Simulation summary

| formula | symmetry | system | method | remark | result | expt. |
|---|---|---|---|---|---|---|
| AgInTeSe | I212121 | - | r2SCAN's bands fitted to HSE06's (with spin-orbit coupling) | - | band gap of the bands used, in HSE06 with spin-orbit coupling 0.81 eV | - |
| orthorhombic C2N2 | Pbca | - | r2SCAN+rVV10 | - | net magnetic moment 0.00 μB/atom | - |
| orthorhombic GaGeBr | Cmcm | - | r2SCAN | - | electronic permittivity by r2SCAN 8.49 | - |
| orthorhombic Co2Mn3O8 | Pmn2_1 | gap: HSE06, wavelength: 589, thickness: 500 | r2SCAN+U with independent particles and HSE06's gap, where absorption reaches 1 per μm | by direct transitions alone, 0.08 eV above the indirect gap | photon energy at which absorption reaches 1 per μm 2.44 eV | - |
| jeppeite (K2Ti6O13) | C2/m | - | the Bethe-Salpeter equation (on r2SCAN's bands) | - | binding energy of the lowest singlet exciton by the Bethe-Salpeter equation 0.877 eV; height of the lowest singlet exciton above the lowest triplet 36.4 meV; best-polarised oscillator strength of the first bright exciton 2.4 per nm³; total oscillator strength of the first bright exciton 0.80 per nm³; separation of the lowest singlet from the first that isn't dark 0.000 meV; height of the first bright exciton above the lowest singlet 65 meV | - |
| orthorhombic ordered Mg0.5Cd0.25Zn0.25S | Pmn2_1 | temperature: 600, bands: hse06, doping: 21 | r2SCAN's bands fitted to HSE06's (with spin-orbit coupling) | - | band gap of the bands used, in HSE06 with spin-orbit coupling, negative for an overlap 3.52 eV | - |
| monoclinic CaNdMgTaO6 | Pc | - | HSE06 | 4f moments left out | net magnetic moment 0.00 μB/atom | - |
| Nb5Si3B | P63/mcm | - | r2SCAN | - | volume 14.8 Å³/atom | - |
| K2Th2S5 | Cmce | - | Meep, on r2SCAN+rVV10 with the gap of HSE06 | - | wire grid's extinction ratio at 193 nm 35.9 dB; wire grid's transmittance at 193 nm 26 % | - |
| Cr4AlB6 | Cmmm | - | r2SCAN | - | net magnetic moment 0.25 μB/atom | - |
| AcHg2O | P4/nmm | - | r2SCAN, with independent particles | - | film's extinction coefficient k at 248 nm 1.55; film's refractive index n at 248 nm 0.90 | - |
| Sc3GaO6 | Ia-3 | (332) surface | r2SCAN | - | surface energy 1.20 J/m2 | - |
| GeSiTe3 | P-31m | - | r2SCAN+rVV10 | - | density 5.54 g/cm³; energy above competing phases 10 meV/atom; cohesive energy 3.34 eV/atom; states at Fermi level 0.46 per eV per atom | - |
| rock-salt SnTe | Fm-3m | (111) surface | r2SCAN+rVV10 | - | surface energy 0.39 J/m2 | - |
| tetragonal CuMg2InSe4 | I-42m | - | r2SCANh | without LO-TO splitting | highest zone-center phonon frequency 297 cm-1 | - |
| tetragonal Th2Hg | I4/mcm | - | r2SCAN, with independent particles | - | film's extinction coefficient k at 365 nm 2.76; film's refractive index n at 365 nm 1.31 | - |
| 3R-CaGe2 | R-3m | - | r2SCAN | - | volume 23.9 Å³/atom | - |
| (221)-oriented cubic HfRh3B surface | Pm-3m | - | r2SCAN | - | work function 4.49 eV | - |
| Tb2PtAl4Ge2 | I4/mmm | - | r2SCAN | 4f moments left out | net magnetic moment 0.00 μB/atom | - |
| monoclinic Cu2CdSiTeSe3 | Cm | - | r2SCAN+rVV10 | - | shear modulus 25 GPa; Young's modulus 66 GPa | - |
| (201)-oriented monoclinic La5Hg2 surface | C2/c | - | r2SCAN | - | surface energy 0.83 J/m2 | - |
| orthorhombic Na2Zn2Si2O7 | Ama2 | - | r2SCAN | - | bulk modulus 71 GPa | - |
| Ni2Bi3 | R-3c | - | r2SCAN | - | volume 22.2 Å³/atom | - |
| tetragonal Rb2Mg5Ga3 | I4/mmm | - | r2SCAN, with independent particles | - | film's extinction coefficient k at 365 nm 3.40; film's refractive index n at 365 nm 1.37 | - |
| trigonal HfTa3C2 | P-3m1 | - | r2SCAN | - | shear modulus 95 GPa; Young's modulus 252 GPa | - |
| monoclinic TlMn2S4 | P2/m | - | r2SCAN | - | theoretical band gap 0.00 eV | - |
| orthorhombic Er3Ni6Sn5 | Immm | - | r2SCAN | - | density 9.62 g/cm³; energy above competing phases 21 meV/atom; states at Fermi level 0.77 per eV per atom | - |
| hexagonal GaHf4N3 | P6_3/mmc | - | r2SCAN | - | density 12.74 g/cm³; energy above competing phases 30 meV/atom; cohesive energy 6.95 eV/atom; states at Fermi level 0.22 per eV per atom | - |
| tetragonal Cu3In3SiSe8 | P-4 | - | Boltzmann equation in r2SCAN | - | ratio of the best direction's lattice thermal conductivity to the worst's at 300 K by the Boltzmann equation in r2SCAN 1.05; lattice thermal conductivity in its worst direction at 300 K by the Boltzmann equation in r2SCAN 4.09 W/(m K); mean width of the phonons, as a share of their frequency, in r2SCAN at 300 K 2.6 %; mean lattice thermal conductivity at 300 K by the Boltzmann equation in r2SCAN 4.16 W/(m K) | - |
| HfMoSb4 | Cm | - | HSE06 | - | density 9.30 g/cm³; energy above competing phases -5 meV/atom | - |
| hawleyite (CdS) | - | - | r2SCAN+rVV10 | - | theoretical least direct gap 1.52 eV | band gap = 2.4 eV (zincblende, 300 K, direct) |
| orthorhombic Hg2CdTe2S | Imm2 | carriers: holes, per-atom: 0.1 | r2SCAN | - | superconducting temperature with 0.1 holes per atom in r2SCAN 0.0 K; superconducting temperature by anisotropic theory with 0.1 holes per atom in r2SCAN 0.0 K; electron-phonon coupling λ with 0.1 holes per atom in r2SCAN 0.21; logarithmic mean energy of the phonons that couple with 0.1 holes per atom in r2SCAN 5.4 meV | - |